DFT-PBEsol gives In3GaSbAs3 (Pmm2, No. 25) a cell volume per atom of 28.3 A^3/atom.